- Zr2Pt3PdSi4 (P-4m2, No. 115), neutral Si self-interstitial, 40-atom supercell, elemental reference states: r2SCAN+SOC (remark: doubtful: it includes the strain energy of another functional's geometry) ΔEf 3.47 eV
- Hg5ZnTe6 (P3m1), neutral Hg vacancy (site 4 of 5), 48-atom cell, from the pure elements: LDA (remark: doubtful: it includes the strain energy of another functional's geometry) ΔEf 1.66 eV
- Sr2HfSnO6 (P2_1/c, No. 14), neutral Sr-site vacancy, 40-atom supercell, elemental reference states: r2SCAN ΔEf 9.97 eV
- zinc-blende AlAs (F-43m), neutral As interstitial, 54-atom cell, Al-rich: r2SCAN (remark: doubtful) ΔEf 5.26 eV
- VRuCoSi3 (R3m, No. 160), neutral Ru-site vacancy, 24-atom supercell, elemental reference states: HSE06 (remark: doubtful: it includes the strain energy of another functional's geometry) ΔEf 1.40 eV
- NbV2Ga2 (P4/mbm, No. 127), neutral vanadium on the Nb site, 30-atom supercell, elemental reference states: vdW-DF-cx (remark: doubtful: it includes the strain energy of another functional's geometry) ΔEf 0.43 eV
- Sr3Si5 (P31m, No. 157), neutral Si-site vacancy (8-fold site), 48-atom simulation cell, Si-rich chemical potentials: PBEsol ΔEf 0.86 eV
- La2Rh3GaSi4 (P-4m2, No. 115), neutral Si-site vacancy (site 2 of 3), 30-atom supercell, elemental reference states: r2SCAN ΔEf 1.95 eV
- Hf2IrAl8 (P4/mmm, No. 123), neutral interstitial O atom, 33-atom supercell, elemental reference states: r2SCAN ΔEf -3.31 eV
- ScZr2Zn3 (P4/mmm), neutral Zr vacancy, 24-atom cell, from the pure elements: PET-OMat-S (machine-learned potential) ΔEf 1.83 eV
- LiBa3Ru2O9 (P-3m1, No. 164), neutral O-site vacancy (next to 2 Ru), 30-atom supercell, elemental reference states: HSE06 (remark: doubtful: it includes the strain energy of another functional's geometry) ΔEf 1.90 eV
- HfPtPdCu (I-4m2), neutral Cu-on-Pt antisite, 32-atom cell, from the pure elements: PBEsol ΔEf 1.55 eV